Computed values

## Al₁₀Si₂O₁₉ (Cmc2₁, no. 36)
HSE results
calculated band gap: 5.3 eV

## Ca₃Fe₂TiO₈ (P2₁, no. 4)
HSE results
calculated band gap: 3.5 eV

## Mn₃CrSe₈ (R-3m, no. 166)
r2SCAN+rVV10 results
calculated band gap: 0.0 eV

## SnTeSe (Pnma, no. 62)
HSE results
calculated band gap: 0.0 eV

## Y₄GaSnO (Cmcm, no. 63)
r²SCAN results
calculated band gap: 0.0 eV

## Mg₃NbIr₄ (P4/mmm, no. 123)
r²SCAN results
calculated band gap: 0.0 eV

## Li₂Ni₃Ge₂ (R-3m, no. 166)
HSE results
calculated band gap: 0.0 eV

## TiRuRhIn (F-43m, no. 216)
HSE results
calculated band gap: 0.0 eV